compound; space group; case; method; remark; result
wurtzite BeO; -; nitrogen interstitial migration, 3- charge state; RPA+ on r2SCAN's orbitals; this method missed its lab check; migration barrier in all three dimensions 3.01 eV
wurtzite GaN; -; diffusion of gallium-site magnesium via gallium vacancies, 4- charge state; RPA+ on HSE06's orbitals; "The guest and the vacancy have formal charges of one sign, so they may repel, and be kept together only by the definition; this method missed its lab check"; diffusion barrier in the (0 0 1) plane 2.26 eV
CaF2; -; Ni migration by the interstitial mechanism, fluorite-type, charge +2, unpaired electrons: 2; HSE06; "r2SCAN's value in the smaller cell, where this and the later corrections are taken, differs from the larger cell's by 0.29 eV; this method missed its lab check"; migration barrier in all three dimensions 2.02 eV
BaBiO(BO3); Pnma; Ba migration by the interstitial mechanism, charge: 2, path: the easiest; r2SCAN on a learned potential's paths; -; migration energy barrier 0.17 eV
polar orthorhombic HfO2; -; lanthanum interstitial migration, 3+ charge state; HSE06; "In r2SCAN a form with the displaced host atom further from the guest, or the host further rearranged, lies up to 0.3 eV below the lowest compact form; The r2SCAN search in 96 sites also met a path whose top is at only about 2.9 eV"; migration energy barrier along the [0 0 1] direction 3.32 eV
corundum Al2O3; -; zirconium interstitial migration, 2+ charge state; RPA+ on HSE06's orbitals; "r2SCAN's value in the smaller cell, where this and the later corrections are taken, differs from the larger cell's by 0.22 eV; this method missed its lab check"; diffusion barrier along [0 0 1] 2.93 eV
ZrO2; -; Mg migration by the interstitial mechanism, monoclinic, charge +2; HSE06; this method missed its lab check; migration barrier in all three dimensions 2.40 eV
rhombohedral LaAlO3; -; chromium interstitial migration, 2+ charge state, unpaired electrons: 4; HSE06; -; energy barrier for three-dimensional migration 1.89 eV
diamond-cubic Si; -; germanium interstitial migration, 2+ charge state; CCSD(T) embedded in RPA+; "In r2SCAN, at the highest saddle, a mostly empty level lies below the host's valence edge, so the defect may not quite hold this charge there; In earlier runs, with structures that HSE06 relaxed itself, its barrier was 1.39 eV, so r2SCAN's may not suit this or the later methods; The program warned of gap_may_close; The program warned of embedding_orbital_count_uncertain and gap_may_close"; migration barrier in all three dimensions 1.43 eV
ZnS; -; Mg migration by the vacancy mechanism, zinc-blende, on Zn's site, paired with a vacancy of Zn, charge -2; r2SCAN; this method missed its lab check; migration barrier in all three dimensions 1.32 eV
α-quartz SiO2; -; bromine interstitial migration, 1+ charge state; HSE06; this method missed its lab check; diffusion barrier along [0 0 1] 0.47 eV
stannite Cu2CdSiTe4; I-42m; copper vacancy (V_Cu) diffusion, ion charge: 1, path: the easiest; HSE06 on a learned potential's paths; -; migration energy barrier 0.83 eV
zinc-blende AlAs; -; sulfur interstitial migration, neutral charge state; r2SCAN; -; migration barrier in all three dimensions 0.85 eV
garnet Y3Al5O12; -; tantalum interstitial migration, 5+ charge state; r2SCAN; In r2SCAN a form with the displaced host atom further from the guest, or the host further rearranged, lies up to 0.5 eV below the lowest compact form; energy barrier for three-dimensional migration 2.06 eV
bixbyite In2O3; -; ruthenium interstitial migration, 4+ charge state, unpaired electrons: 2; r2SCAN; The lowest form's or the saddle's largest moves, in the smaller cell and then in HSE06, add up to over 0.8 Å, so HSE06's value is less sure; energy barrier for three-dimensional migration 1.75 eV
wurtzite ZnO; -; diffusion of oxygen-site sulfur via oxygen vacancies, 2+ charge state; HSE06; this method missed its lab check; diffusion barrier in the (0 0 1) plane 1.62 eV
wurtzite MgTe; P63mc; magnesium vacancy (V_Mg) diffusion, ion charge: 2, path: the easiest; r2SCAN+rVV10 on a learned potential's paths; -; migration energy barrier 0.71 eV
ordered crystalline InGaZnO4; -; platinum interstitial migration, 2+ charge state; HSE06; -; migration energy barrier along the [0 1 0] direction 2.43 eV
zinc-blende GaP; -; diffusion of gallium-site germanium via gallium vacancies, 2- charge state; HSE06; -; "energy barrier for three-dimensional migration 2.44 eV; energy of the highest-lying transition state in which the impurity atom moves 2.44 eV"
4H-SiC; -; tantalum interstitial migration, neutral charge state, unpaired electrons: 1; RPA+ on r2SCAN's orbitals; "The program warned of lost_moment; this method missed its lab check"; diffusion barrier in the (0 0 1) plane 1.88 eV
tetragonal SrTiO3; -; nitrogen interstitial migration, 1- charge state; HSE06; -; energy barrier for three-dimensional migration 1.33 eV
zinc-blende ZnTe; -; carbon interstitial migration, neutral charge state; r2SCAN; -; energy barrier for three-dimensional migration 0.93 eV
WSe2; P63/mmc; Sn migration by the interstitial mechanism, bulk 2H, charge +2; r2SCAN; r2SCAN's barrier changed by -0.26 eV from the smaller supercell to the larger, so it may not be converged in the cell's size; migration energy in the (0 0 1) plane 1.28 eV
triclinic MgSb2F12; P-1; magnesium vacancy (V_Mg) diffusion, ion charge: 2, path: the easiest; HSE06 on a learned potential's paths; -; migration energy barrier 1.77 eV
orthorhombic Si2N2O; -; aluminum interstitial migration, 1+ charge state; HSE06; this method missed its lab check; diffusion barrier along [0 0 1] 0.56 eV
monoclinic ZnAs2; P21/c; zinc vacancy (V_Zn) diffusion, path: the easiest; HSE06 on a learned potential's paths; -; migration energy barrier 1.02 eV
CaGa4O7; C2/c; Ca migration by the interstitial mechanism, charge: 2, path: the easiest; r2SCAN on a learned potential's paths; -; migration energy barrier 0.89 eV
tetragonal SnO; -; silicon interstitial migration, neutral charge state; HSE06; "In r2SCAN a form with the displaced host atom further from the guest, or the host further rearranged, lies up to 0.2 eV below the lowest compact form; In r2SCAN, at the lowest form, the triplet lies only +0.07 eV from the closed shell before it relaxes, and no path was calculated in it"; migration energy in the (0 0 1) plane 2.07 eV
rutile GeO2; -; tin interstitial migration, 2+ charge state; r2SCAN; "r2SCAN's barrier changed by -0.31 eV from the smaller supercell to the larger, so it may not be converged in the cell's size; In r2SCAN, at the highest saddle, a mostly filled level lies 0.25 eV above the host's conduction edge, so with that method's gap the defect may not hold this charge there"; "migration energy in the (0 0 1) plane 3.03 eV; three-dimensional diffusion barrier (upper limit) 3.14 eV"
orthorhombic YF3; -; copper interstitial migration, 1+ charge state; RPA+ on r2SCAN's orbitals; this method missed its lab check; diffusion barrier along [0 1 0] 0.72 eV
triclinic MgGe2O5; P-1; magnesium vacancy (V_Mg) diffusion, ion charge: 2, path: the easiest; r2SCAN on a learned potential's paths; -; migration energy barrier 2.56 eV
zinc-blende InP; -; diffusion of indium-site zirconium via indium vacancies, 2- charge state; HSE06; -; "energy barrier for three-dimensional migration 1.69 eV; energy of the highest-lying transition state in which the impurity atom moves 0.87 eV"